Simulation summary

Compound, Space group, Case, Functional, Remark, Result
Ga3Al5As8, P3m1, -1.2% biaxial strain in the (11-20) plane, r2SCAN, -, "hole mass (harmonic mean over directions) 0.259 m_e; energy relative to the unstrained cell 3.377 meV/atom; mean in-plane stress, positive in tension -1.952 GPa"
Ga3P2As, "P3m1, No. 156", -, LDA, -, hole mass (harmonic mean over directions) 0.157 m_e
half-Heusler LiZnP, -, +0.75% uniaxial strain along [110], PBEsol, -, "hole mass (harmonic mean over directions) 0.219 m_e; energy relative to the unstrained cell 0.314 meV/atom; uniaxial stress, positive in tension 0.985 GPa"
Mg2TiSiO6, "R3, No. 146", -, LDA, -, hole mass (harmonic mean over directions) 1.596 m_e
CaMgBiF, P4/nmm, -, optB88-vdW, -, hole mass (harmonic mean over directions) 0.384 m_e
GeSi3, "P3m1, No. 156", -, TPSS, -, hole mass (harmonic mean over directions) 0.211 m_e
As4P3Cl3, "Pc, No. 7", -, PBE+D3, -, hole mass (harmonic mean over directions) 1.258 m_e
BaCaTi2O6, P4/mmm, +1.5% biaxial strain in the (001) plane, PBEsol, doubtful, hole mass (harmonic mean over directions) 1.191 m_e